gaseous Mo(iPrCp)2, name: bis(isopropylcyclopentadienyl)molybdenum / r2SCAN-D4//ωB97X-D3(BJ) / AEA: 0.56 eV
gaseous Zn(allyl)2, name: bis(allyl)zinc / B2GP-PLYP-D3(BJ)//ωB97X-D3(BJ) (remark: not checked against measurements) / AEA: 0.03 eV / anion vertical electron detachment energy (VEDE): 0.73 eV
gaseous PCl(NiPr2), name: chloro(diisopropylamido)phosphorus / ωB97M-V//ωB97X-D3(BJ) (remark: not checked against measurements) / AEA: 1.34 eV
gaseous Cr(CO)4(SMe2), name: tetracarbonyl(dimethyl sulfide)chromium / B2GP-PLYP-D3(BJ)//ωB97X-D3(BJ) (remark: not checked against measurements; spin-contaminated; this method's vertical and adiabatic electronic energies are in an impossible order, so at least one is poor) / AEA: 0.89 eV
gaseous Ge(OH)(iPr-amd), name: (N,N'-diisopropylacetamidinato)(hydroxo)germanium / r2SCAN-D4//ωB97X-D3(BJ) (remark: not checked against measurements; the ion is at best metastable; a dipole-bound anion wouldn't show in this basis) / EA (adiabatic, to the rearranged anion): 0.09 eV
gaseous Mg(dmap), name: (1-dimethylamino-2-propoxo)magnesium / ωB97M-V//ωB97X-D3(BJ) (remark: not checked against measurements) / AEA: 0.77 eV
gaseous AsMe(NiPr2), name: (diisopropylamido)(methyl)arsenic / ωB97M-V//ωB97X-D3(BJ) (remark: not checked against measurements) / AEA: 0.79 eV
gaseous GaMe(iPr-amd), name: (N,N'-diisopropylacetamidinato)(methyl)gallium / ωB97M-V//ωB97X-D3(BJ) (remark: not checked against measurements) / AEA: 0.90 eV
gaseous AuO, name: gold monoxide / CCSD(T)//ωB97X-D3(BJ) / AEA: 2.46 eV
gaseous LaEt(OH), name: ethyl(hydroxo)lanthanum / ωB97M-V//ωB97X-D3(BJ) (remark: not checked against measurements) / AEA: 0.58 eV
gaseous SiCl(OMe)3, name: chlorotrimethoxysilane / CCSD(T)//ωB97X-D3(BJ) (remark: not checked against measurements; the ion is at best metastable) / AEA: -0.82 eV / anion vertical electron detachment energy (VEDE): 1.96 eV
gaseous SiF3(NEt2), name: (diethylamino)trifluorosilane / CCSD(T)//ωB97X-D3(BJ) (remark: not checked against measurements; the ion is at best metastable; a dipole-bound anion wouldn't show in this basis) / AEA: -0.89 eV